Simulation summary

## IrAgRbF6 [C2]
r2SCAN results
formation energy: -1.93 eV per atom

## ZnMg14CuO16 [Pmmm]
r2SCAN+U results
formation energy: -2.81 eV per atom

## MgNa2Po2 [Ibam]
r2SCAN+rVV10 results
formation energy: -0.87 eV per atom

## MoK2H7 [C2/c]
r2SCAN results
formation energy: -0.21 eV per atom